Formula & Symmetry & System & Theory & Remark & Result \\
\hline
GaN & F-43m & in tension along [100], other stresses relaxed & r2SCAN & past the first instability in r2SCAN & stiffness of the softest long-wavelength acoustic wave (at 35% tensile strain) -3.7 GPa; stiffness of the softest long-wavelength acoustic wave (at 37.5% tensile strain) -16.6 GPa \\
ruthenium monosilicide & Pm3̄m, no. 221 & in shear on (123) along [11-1], other stresses relaxed & r2SCAN & - & stiffness of the softest long-wavelength acoustic wave (at 7% shear strain) 73.9 GPa; stiffness of the softest long-wavelength acoustic wave (at 10.5% shear strain) 63.9 GPa \\
ruthenium & Fm3̄m, no. 225 & under a constant hydrostatic pressure of 4 GPa, in tension along [111], other stresses relaxed, stress and strain counted from the hydrostatic state & r2SCAN & - & stiffness of the softest long-wavelength acoustic wave (at 2.5% tensile strain) 118.1 GPa \\
niobium trialuminide & I4/mmm, no. 139 & D022 structure, under a constant hydrostatic tension of 2 GPa, in tension along [001], other stresses relaxed, stress and strain counted from the hydrostatic state & r2SCAN & past the first instability in r2SCAN & stiffness of the softest long-wavelength acoustic wave (at 17.5% tensile strain) 27.6 GPa; stiffness of the softest long-wavelength acoustic wave (at 20% tensile strain) -73.0 GPa \\
quicklime & Fm3̄m, no. 225 & in shear on (110) along [1-10], other stresses relaxed & r2SCAN & past the first instability in r2SCAN & stiffness of the softest long-wavelength acoustic wave (at 14% shear strain) 42.8 GPa; stiffness of the softest long-wavelength acoustic wave (at 21% shear strain) 16.8 GPa \\
ZrN & Fm-3m & in biaxial tension in (100), equal strains in the plane, free along its normal & r2SCAN & past the first instability in r2SCAN & stiffness of the softest long-wavelength acoustic wave (at 10% biaxial strain) 47.2 GPa; stiffness of the softest long-wavelength acoustic wave (at 12% biaxial strain) 20.2 GPa \\
copper dialuminide & I4/mcm, no. 140 & C16 structure, in tension along [110], other stresses relaxed & r2SCAN & past the first instability in r2SCAN & stiffness of the softest long-wavelength acoustic wave (at 5% tensile strain) -1.7 GPa; stiffness of the softest long-wavelength acoustic wave (at 10% tensile strain) -9.6 GPa \\
germanium telluride & R3m, no. 160 & polar rhombohedral structure, in biaxial tension in (10-10), equal strains in the plane, free along its normal & r2SCAN & - & stiffness of the softest long-wavelength acoustic wave (at 4% biaxial strain) 0.3 GPa \\